Computed values

According to PBE, the S_{Te} defect (site 2 of 6) in a sheet of Bi2InSbTe6 (1 out of 12) (remark: doubtful) has an ionization potential of 5.08 eV. At the PBE level, a (100)-oriented barite-type barium selenate surface (thickness t = 13.7 Å) shows an ionization potential of 5.71 eV. At the r2SCAN level, a (001)-oriented elemental silicon surface (C2/m, no. 12) (H-terminated 17.4 Å slab) shows an ionization potential of 5.02 eV. According to PBE, the (110) surface of CsRbPtCl6 (F-43m) (3.7 Å film) has an ionization potential of 6.61 eV.